Computed values

[r²SCAN] Nb6MnRh (Pm-3): density of electronic states at εF = 0.81 per eV per atom
[r²SCAN] AgVF6 (R-3m): average volume of silver atoms by Bader partitioning = 18.1 Å³, average volume of vanadium atoms by Bader partitioning = 5.7 Å³, average volume of fluorine atoms by Bader partitioning = 12.7 Å³
[r2SCAN+rVV10] RbAg2IrCl8 (P-1): Cl 3p PDOS per atom integrated over occupied states = 5.4, EF-referenced center of mass of the occupied Cl 3p partial DOS = -2.80 eV
[r2SCAN+rVV10] Os2OCl8 (C2/m): Os 5d PDOS per atom integrated over occupied states = 5.7, barycentre of the filled part of the Os 5d band referenced to the valence band edge Ev = -4.09 eV, O 2p PDOS per atom integrated over occupied states = 4.6, barycentre of the filled part of the O 2p band referenced to the valence band edge Ev = -5.85 eV, Cl 3p PDOS per atom integrated over occupied states = 5.2, barycentre of the filled part of the Cl 3p band referenced to the valence band edge Ev = -2.67 eV
[r²SCAN] Th2AlH4 (I4/mcm): perceptual lightness L* = 81, colour parameter a* = -2, CIE 1976 b* coordinate = 6, metric chroma C*ab = 6
[HSE06] LiSr2IO6 (C2/m): calculated Eg = 4.59 eV
[r²SCAN] Mg4PdPt3 (R-3m): perceptual lightness L* = 84, colour parameter a* = 3, CIE 1976 b* coordinate = 1, metric chroma C*ab = 3
[r2SCAN+rVV10] Nb4SiTe4 (Pbam): G = 19.6 GPa, Young modulus = 48.4 GPa, Poisson's ratio σ = 0.23, D_calc = 6.39 g/cm³, K = 21.9 GPa, universal anisotropy index A^U = 4.5
[r²SCAN] Zr2FeNi3 (R-3m): spectral width of the hyperbolic regime = 0.00 eV, mean ε2 over 800–2500 nm (interband only, no Drude term) = 52
[r²SCAN] IrO2F (Cc): Re εr at 633 nm wavelength = -2.9, imaginary part of the dielectric function at 633 nm = 2.7
[r2SCAN+rVV10] C8H14O4 (P21/c): [101] hole mass = 1.2 mₑ, hole effective mass along b = 44 mₑ
[r2SCAN+rVV10] C24H40N2O12 (P-1): energy above the hull (EAH) = 150 meV/atom, atomization energy per atom = 4.55 eV per atom, D_calc = 1.41 g/cm³
[r²SCAN] ScMgIn (P63/mmc): interband contribution to ε2 at 3 eV = 14, interband contribution to ε2 at 5 eV = 11
[r2SCAN+rVV10] RbNaMg2As2 (P4mm): energy separation between the two highest valence bands = 0.00 eV
[r²SCAN] MnRuPdAl (F-43m): Mn 3d PDOS per atom integrated over occupied states = 5.5, EF-referenced center of mass of the occupied Mn 3d partial DOS = -2.92 eV, Ru 4d PDOS per atom integrated over occupied states = 7.7, EF-referenced center of mass of the occupied Ru 4d partial DOS = -2.22 eV, Pd 4d PDOS per atom integrated over occupied states = 9.3, EF-referenced center of mass of the occupied Pd 4d partial DOS = -3.96 eV
[r²SCAN] Y2Pd3AuGa4 (P-4m2): DOS at EF with SOC = 0.55 per eV per atom
[r²SCAN] Mg5Rh2AgIn2 (P4/mbm): plasma energy = 4.14 eV, square root of the mean-square Fermi velocity = 6.17 ×10⁵ m/s, ρ0 × λ = 19.8 ×10⁻¹⁶ Ω m², lowest plasma frequency ωp = 2.95 eV, largest intraband plasma frequency = 5.84 eV, resistivity × MFP along the best axis = 10.6 ×10⁻¹⁶ Ω m²
[r2SCAN+rVV10] Sr2BiGaSe5 (Cmc21): density of states effective mass for electrons = 0.28 mₑ, effective density of states for electrons at T = 300 K = 3.7e+18 per cm³, energy separation to the next conduction band = 0.61 eV, effective hole mass = 0.75 mₑ, m*_DOS,h = 1.2 mₑ, effective density of states in the valence band at 300 K = 3.3e+19 per cm³
[HSE06] CsGaTiO4 (Cm): calculated direct band gap = 5.76 eV, bandgap calculated with spin–orbit coupling (SOC) = 5.64 eV
[r²SCAN] Ca2Pd4Sn3 (Cmce): Bader partial charge averaged over Ca sites = 1.40 e, Bader partial charge averaged over Pd sites = -0.83 e, Bader partial charge averaged over Sn sites = 0.17 e
[r2SCAN+rVV10] In7SnBi5 (Cm): density of electronic states at εF = 0.44 per eV per atom
[r2SCAN+rVV10] Hg3HfSe2Cl6 (P21/c): electron effective mass m* (in-plane) = 0.86 mₑ, density of states effective mass for electrons = 1.5 mₑ, effective density of states for electrons at T = 300 K = 4.5e+19 per cm³, energy separation to the next conduction band = 0.00 eV, effective hole mass = 2.6 mₑ, hole eff. mass (in-plane) = 5.3 mₑ
[r²SCAN] NaPtIn5 (P4/mmm): Pt 5d PDOS at EF (states/eV/Pt atom) = 0.23, In 5s PDOS at EF (states/eV/In atom) = 0.10, In 5p PDOS at EF (states/eV/In atom) = 0.33
[r²SCAN] Ca2La2Pd3 (R-3m): spectral reflectance R(λ) at 450 nm = 42 %, spectral reflectance R(λ) at 550 nm = 50 %, spectral reflectance R(λ) at 633 nm = 55 %, spectral reflectance R(λ) at 650 nm = 56 %